- C3Si (space group No. 115), neutral C-on-Si antisite defect, +1% biaxial (001) strain, 32-atom supercell, Si-rich conditions: PBE+D3 (remark: doubtful: it includes the strain energy of another functional's geometry) E_form 0.07 eV
- Hf3S5Se (space group No. 8): SevenNet-0+D3(BJ) (machine-learned potential) Hill shear modulus 25.25 GPa, Young's modulus E in the Hill approximation 63.68 GPa, ν (Hill average) 0.261